PBEsol+DMFT run on CaInVF6 (P312), neutral Ca interstitial, 27-atom cell finished: largest persistent d-electron local moment in the paramagnet = 2.954 μB, largest instantaneous d-shell magnetic moment = 2.998 μB